Compound & Space group & Case & Theory & Remark & Result \\
\hline
CN* ⟶ C* + N* on RuAl(100) with Al termination & - & - & optB88-vdW//rev-vdW-DF2 & the same calculation in rev-vdW-DF2 missed its lab check & activation barrier from the adsorbed reactant 2.04 eV \\
gas-phase dissociation SiCl2(NHMe2)⁻ (in loosely held pieces) → SiCl(NHMe2) + Cl⁻ & - & - & ωB97M-V//ωB97X-D3(BJ) & not checked against measurements & dissociation energy at 0 K 1.23 eV \\
gas-phase reaction Sc(MeCp)3 + H2O → Sc(MeCp)2(OH) + MeCpH & - & - & ωB97M(2)//PBE0-D3(BJ) & not checked against measurements & reaction enthalpy at 298 K -38.1 kJ/mol \\
polar orthorhombic (Pca21) HfO$_2$ with La on 12.5% of the cation sites and Ta on 12.5% of the cation sites & - & zero external stress, random alloy modelled by one Hf$_{24}$La$_4$Ta$_4$O$_{64}$ SQS & PBEsol & not checked against measurements; the polar phase is strongly distorted & mean optical permittivity 5.17 \\
the gas-phase abstraction Ni(dmap)2 + H → Ni(CH3N(CH3)CHCH(CH3)O)(dmap) + H2 & - & dmap: 1-dimethylamino-2-propoxide & PW6B95-D3(BJ)//ωB97X-D3(BJ) & the same calculation in ωB97M-V missed its lab check on activation energies; spin-contaminated & activation enthalpy at 298 K (from separated reactants, doublet path) 17.1 kJ/mol \\
normal spinel magnesium aluminate & - & C$_\text{Mg}$, μ$_i$ = μ$_i$(pure element) for every species & HSE06 & not checked against measurements & formation energy with Fermi level in mid gap 7.60 eV; most stable charge with Fermi level in mid gap 2 e; formation energy with Fermi level at valence band top (charge +2) 0.42 eV; formation energy with Fermi level at valence band top (charge 0) 9.62 eV; formation energy with Fermi level at valence band top (charge -1) 14.91 eV; formation energy with Fermi level at valence band top (charge -2) 20.59 eV \\
SiMe3(NMe2) adsorbed on chlorinated rutile TiO2(110), with 2.6 terminal Cl and 2.6 bridging Cl per nm² & - & non-dissociative adsorption, θ = 0.87 nm⁻² & r2SCAN+rVV10 & not checked against measurements; the gap nearly closes, so it's sensitive to the cell and method; depends on the slab's thickness & adsorption energy (negative if bound) -0.87 eV \\
gas-phase reaction NiCl2 + NH3 → NiCl(NH2) + HCl & - & - & ωB97M-V//PBE0-D3(BJ) & not checked against measurements; the saddle lies below the separated products; the barrier from the reactants' complex may be much higher & activation enthalpy at 298 K (one step, from separated reactants) 71.7 kJ/mol; Gibbs energy of activation at 298 K and 1 bar (one step, from separated reactants) 105 kJ/mol; Gibbs energy of activation at 500 K and 1 bar (one step, from separated reactants) 128 kJ/mol; Gibbs energy of activation at 700 K and 1 bar (one step, from separated reactants) 150 kJ/mol \\
InGaZnO$_4$ in a low-density amorphous state at 4.75 g/cm³ & - & Ga atom (neighbours O at 1.82, 1.88 and 1.91 Å; H at 1.55 Å; nearest metal Zn at 2.96 Å; 1.55 Å from the defect) at an O vacancy holding one H (charge -1; as H on metal; the missing O was bonded to 2 In and 1 Ga; nearest metals Ga at 1.7 Å, In at 2.6 Å, Ga at 3.2 Å, Zn at 3.3 Å and In at 3.5 Å) & LAK on r2SCAN geometries & such values missed their lab check; a learned potential made the glass; it may ionize in a larger cell; metals trap two of the electrons, and in HSE06 such forms are almost never as stable as charge +1 & quadrupole coupling C_Q of ⁷¹Ga -26.7 MHz; field-gradient asymmetry η 0.10 \\
the aqueous cleavage of the P-O bond of PO(OH)2-OPO(OH)2 (a cluster model of phosphosilicate glass) by acid hydrolysis with H3O⁺ & - & 3 further explicit waters, etchant at 1 mol/L, associative path & LC-ωPBE-D3(BJ)/SMD//B3LYP-D4 & this method missed its lab check; in ωB97M-V/SMD it lies below a neighboring minimum, so is no barrier from that side; probably too high, as the hydronium must stay beside the bond & Gibbs energy of the first transition state relative to the separated reactants (P-O forms and H transfer, 25 °C) 74.3 kJ/mol \\
silica & P3$_1$21, no. 152 & α-quartz, uniaxial compression along [0001], all other stress components relaxed & r²SCAN & - & strain energy (at 12% compressive strain) 65.8 meV/atom \\
monoclinic (P21/c) HfO2 with Ti on 12.5% of the cation sites & - & clamped to the polar phase's (111) plane at -2% biaxial strain, in its own lowest orientation, one quasi-random Hf28Ti4O64 cell & r2SCAN+rVV10 & the monoclinic phase is strongly distorted & mean Born effective charge of Ti 5.29 e; mean Born effective charge of Hf 5.22 e; mean Born effective charge of O -2.61 e \\
cobalt disilicide & Fm$\bar{3}$m, no. 225 & Ge$_\text{Co}$ & r²SCAN & not checked against measurements & solution energy (against bulk Ge and bulk Co) 2.26 eV \\
the gas-phase ion-pair formation e⁻ + CH2(SiH3)2 → CH2SiH3⁺ (rearranged) + SiH3⁻ + e⁻ & - & parent molecule: 1,3-disilapropane & PBE0-D3(BJ)//ωB97X-D3(BJ) & not checked against measurements & thermochemical threshold energy at 0 K 9.26 eV \\
wurtzite-type Al$_{0.67}$Sc$_{0.33}$N with gadolinium substituted on 2.08% of the cation sites & - & zero external stress, random alloy modelled by one Al$_{31}$Sc$_{16}$GdN$_{48}$ SQS & PBEsol & the same calculation in r2SCAN+rVV10 missed its lab check & electromechanical coupling kt² 24.3 % \\
reaction Ru(EtCp)2(g) + SiH3CH3(g) → RuSi(s) + 2 cyclo[C(CHCH3)CHCHCHCH](g) + 1/7 cyclo[C(CCH2)CHCHCHCH](g) + 25/7 H2(g) & - & - & RPBE//rev-vdW-DF2 & this method missed its lab check, putting depositions too far uphill & electronic reaction energy 2.09 eV; reaction free energy with each gas at 1 bar (200 °C) -0.92 eV; reaction free energy with each gas at 1 bar (300 °C) -1.43 eV; reaction free energy with each gas at 1 bar (400 °C) -1.94 eV \\
adsorbed layer of phosphorus atoms on the Si termination of hexagonal-phase MoSi$_2$(10$\bar{1}$1) & - & cell cross-section 1.07 nm^2 & rev-vdW-DF2 & the surface itself rearranges & work function (13.1 per nm²) 4.84 eV; mean Bader charge per adsorbate (13.1 per nm²) -0.53 e; work function (15.0 per nm²) 4.78 eV; mean Bader charge per adsorbate (15.0 per nm²) -0.38 e \\
clean (100) surface of silicon with p(2×2) ordering of buckled dimers & - & S atom (in C2H5S; bonded to C, and to Si of the surface) of reacted EtSH (split into C2H5S (on Si) and H (on Si)), adsorbed at an areal density of 0.85/nm² & r2SCAN on r2SCAN+rVV10 geometries & other products may be lower & Bader charge of S (ground state) -0.70 e; Bader charge of S (with the core hole, counting its charge) -0.42 e; adsorbate's gain of Bader electrons with the core hole (which overstates the charge transfer) 0.33 \\
reactant complex of the gas-phase insertion Pt(CH3)2(cod) + SiF2 → Pt(SiF2CH3)(CH3)(cod) & - & singlet; cod: 1,5-cyclooctadiene & r2SCAN-D4//ωB97X-D3(BJ) & not checked against measurements & enthalpy at 298 K relative to the separated reactants -66.4 kJ/mol \\
the gas-phase dissociative ionization e⁻ + 4-MeC6H4NH2 → C6H6N (SMILES Nc1cc[c]cc1) + CH3⁺ + 2 e⁻ & - & parent molecule: 4-methylaniline & B2GP-PLYP-D3(BJ)//ωB97X-D3(BJ) & this method's mean absolute error is over its lab check's limit & thermochemical threshold energy at 0 K 14.18 eV \\
aqueous conversion of [In(C4H4O5)(H2O)3]⁺ (octahedral, singlet, ligand bound by 1 alcohol OH and 2 carboxyl O, protonated at coordinated alcohol O) to [In(C4H4O5)(H2O)4]⁺ (pentagonal bipyramidal, singlet, ligand bound by 1 alcohol OH and 2 carboxyl O, protonated at coordinated alcohol O) & - & balanced by liquid water; ligand, in any protonation state: L-malate & PBE0-D3(BJ)/SMD//B3LYP-D4 with no outer waters & not checked against measurements & standard Gibbs energy change at 25 °C 15.9 kJ/mol \\
h-BN & P63/mmc & interstitial Pt & HSE06 & a lower state may be missing; a charge may not be stable; this method missed its lab check & highest stable charge 2 e \\
TiCpCl3 dechlorination (TiCpCl3* + AlH(CH$_3$)$_2$* → TiCpCl2* + AlH(CH$_3$)$_2$Cl*) on the Al termination of γ-TiAl(110) & - & - & optB88-vdW//rev-vdW-DF2 & the same calculation in rev-vdW-DF2 missed its lab check; DFT didn't follow the whole path & activation barrier from the separately adsorbed reactants 0.36 eV \\
gaseous MoCpCl(CO)3⁻ & - & doublet, anion of: tricarbonylchloro(cyclopentadienyl)molybdenum & ωB97X-D3(BJ) & - & shortest Mo-C distance (center to ligand) 1.929 Å; longest Mo-C distance (center to ligand) 2.498 Å; Mo-Cl distance 2.785 Å; smallest C-Mo-C angle 83 degrees; largest C-Mo-C angle 96 degrees; smallest C-Mo-Cl angle 76 degrees \\